Computed values

## Ni5CuCoPt [I212121, no. 24]
EAM (force field) results
polycrystalline shear wave velocity: 2.549 km s⁻¹
Debye temperature from elastic constants: 379.7 K

## ordered Ba0.5Ca0.5Pd2As2 [I4/mmm, no. 139]
MACE-MPA-0 (machine-learned potential) results
polycrystalline shear wave velocity: 1.854 km s⁻¹
Debye temperature from elastic constants: 223.8 K

## ordered ZnTe0.25Se0.75 [P-43m, no. 215]
Stillinger-Weber (force field) results
polycrystalline shear wave velocity: 2.479 km s⁻¹
Debye temperature from elastic constants: 284.6 K

## GaAl2As3 [Cc, no. 9]
GFN1-xTB (tight binding) results
polycrystalline shear wave velocity: 2.576 km s⁻¹
Debye temperature from elastic constants: 303.9 K